DFT results

ordered Al<sub>0.125</sub>In<sub>0.125</sub>Ga<sub>0.75</sub>P<sub>0.25</sub>As<sub>0.75</sub> in Cm, No. 8
functional: PW91
remark: doubtful: it includes the strain energy of another functional's geometry
energy of mixing from InGa3PAs3 and AlGa3PAs3 in the Pm structure: 0.951 meV/atom

ordered In<sub>0.25</sub>Ga<sub>0.75</sub>P in Cm, No. 8
functional: DFT (PBEsol)
shortest distance between two atoms: 2.329 Å

CdAuMg<sub>2</sub> (110) in Fm-3m, No. 225, 4.7 Å thick film
functional: PBE+D3(BJ)
density of states within about 0.2 eV of the Fermi level: 0.344 states/eV per atom

ordered InAs<sub>0.75</sub>Sb<sub>0.25</sub> in P-43m, No. 215
functional: DFT (r2SCAN)
bulk modulus: 53 GPa

WVN<sub>2</sub> in Imm2, No. 44
functional: DFT (PBEsol)
formation energy: -0.95 eV per atom

ordered Ga<sub>0.5</sub>Al<sub>0.5</sub>N in P3m1, No. 156, neutral Ga vacancy defect, 36-site supercell
functional: DFT (LDA)
mean outward shift of the defect site's first shell of neighbours: 0.165 Å
largest shift of a host atom: 0.195 Å

MnFe2 in P-3m1, (0001) surface, 11.9 Å film
functional: DFT (PBEsol)
remark: doubtful
density of states within about 0.2 eV of the Fermi level: 1.249 states/eV per atom
spin polarisation near the Fermi level: 3.16 %
largest spin moment on one atom: 2.695 μB

Cu<sub>3</sub>Sc (100) in I4/mmm, No. 139, 5.9 Å thick film
functional: DFT (PBE)
work function: 3.81 eV

WTa<sub>2</sub>S<sub>6</sub> in Cm, No. 8, isolated sheet, thickness of 2 layers
functional: optB88-vdW
density of states within about 0.2 eV of the Fermi level: 0.545 states/eV per atom

Co<sub>8</sub>WTaTi<sub>2</sub> in P3m1, No. 156
functional: vdW-DF-C09
magnetic moment: 0.29 μB per atom

Laves phase Bi<sub>2</sub>K, neutral K on the Bi site, 24-site supercell
functional: DFT (r2SCAN)
remark: doubtful: the k-mesh, or the interpolation on it, may be too coarse
density of states within about 0.4 eV of the Fermi level: 0.260 states/eV per atom

chalcopyrite silver thiogallate (110), 6.0 Å thick film
functional: DFT (PBEsol)
surface energy: 0.45 J/m²